1. rhombohedral Tb$_7$CoI$_{12}$ (space group R$\bar{3}$, no. 148): r²SCAN shear modulus 12 GPa, Young's modulus 30 GPa
2. hexagonal Nb$_3$SeS$_3$ (space group P6$_3$/m, no. 176): r²SCAN shear modulus 49 GPa, Young's modulus 124 GPa
3. AuGa (space group Pnma): GGA-PBEsol shear modulus 27 GPa, Young's modulus 74 GPa
4. Mg18Hg17BeS36 (space group C2): r²SCAN shear modulus 18 GPa, Young's modulus 49 GPa